Computed values

formula  space group  theory  calculated bandgap energy [eV]
monoclinic InGaAl4P2As4  Cm  LC-ωPBE  6.47